reduced-density amorphous InGaZnO<sub>4</sub> (ρ = 5.53 g cm⁻³), Zn atom (bonded to 4 O and 1 H; to 4 O without the defect; 2.06 Å from the defect) at interstitial H (charge -1; as H on metal; nearest metals Zn at 1.7 Å, Zn at 1.9 Å, Zn at 2.1 Å, Ga at 2.7 Å and Zn at 2.7 Å)
functional: LAK on r2SCAN geometries
remark: such values missed their lab check; a learned potential made the glass; usually not the lowest form at this charge; the sign means little, as η is near 1
electric quadrupole interaction constant C_Q(⁶⁷Zn): -16.6 MHz